[DFT-LDA] NiVO4 (C2/m), +3% uniaxial strain along [010]: net magnetic moment μ = 0.08 μ_B/atom
[DFT-LDA] Pb3ZnSTe3 (No. 160): electron effective mass m* = 0.58 mₑ